We ran r2SCAN+rVV10 on Hg<sub>2</sub>GeBi<sub>4</sub> (space group P2<sub>1</sub>/m, #11) and found that its cell volume per atom is 31.4 Å3/atom.
When Zn3InSi (space group Amm2) (no spin) is calculated with r2SCAN meta-GGA, the ΔE<sub>f</sub> is 0.07 eV per atom.
We ran r2SCAN+U on CoFe<sub>2</sub>Sc<sub>2</sub>O<sub>7</sub> (space group P6<sub>3</sub>mc, #186) and found that its largest local moment is 3.81 Bohr magnetons, its saturation magnetisation μ_0M_s is 0.00 T and its energy by which FM order is favored over the best competing order is -163 meV per magnetic atom.
We ran r2SCAN+rVV10 on Y3O3TeCl (space group R3m) and found that its cell volume per atom is 19.0 Å3/atom.
We ran r2SCAN meta-GGA on Ba<sub>3</sub>Zn<sub>2</sub>O<sub>5</sub> (space group P4/mmm, #123) and found that its net magnetic moment μ is 0.00 μB per atom.
We ran r2SCAN+U on ZrV<sub>2</sub>O<sub>6</sub> (space group Pbca, #61) and found that its largest local moment is 0.74 Bohr magnetons, its saturation magnetisation μ_0M_s is 0.00 T and its energy by which FM order is favored over the best competing order is -1 meV per magnetic atom.
When GeTaN<sub>3</sub> (space group Pnma, #62) is calculated with r2SCAN meta-GGA, the cell volume per atom is 12.3 Å3/atom.
When CoSnGe (space group P4/nmm) is calculated with PET-MAD, harmonic, on a structure that the potential relaxed and DFT didn't, the frequency of the softest zone-centre optic mode with a machine-learning interatomic potential (negative when imaginary) is 75 cm⁻¹, the ω<sub>max</sub>(Γ) (MLIP, no LO-TO splitting) is 224 cm⁻¹, the minimum phonon frequency over cell-doubling q-points with a machine-learned interatomic potential (negative values denote imaginary frequencies) is 51 cm⁻¹, the most negative phonon frequency (MLIP, 0 if no imaginary modes) is 0 cm⁻¹, the maximum phonon frequency (machine-learning potential) is 244 cm⁻¹ and the average phonon frequency from a machine-learning interatomic potential is 154 cm⁻¹.
When Mn2FeWO6 (space group P1) is calculated with r2SCAN+U, the ρ is 6.49 g/cm^3 and the formation energy ΔE<sub>cp</sub> relative to the most competing phases is 28 meV atom⁻¹.
We ran PBEsol+DMFT at 600 K with J = 0.95 eV and a fixed double counting on B2 VMn (j: 0.95, double counting: fixed, bands: pbesol, kelvin: 600) and found that its magnetic-ion character at the poorer band edge in DMFT, set to 0 if gapless or if a wide band determines the gap is 0.00 %.
When a (100)-oriented surface of As<sub>2</sub>O<sub>3</sub>F<sub>4</sub> (space group C2/c, #15) is calculated with r2SCAN meta-GGA, the specific surface energy is 0.03 J/m2.
We ran r2SCAN meta-GGA on a (30-31) slab of hexagonal YMn3B2 (space group No. 191) and found that its specific surface energy is 2.10 J/m2.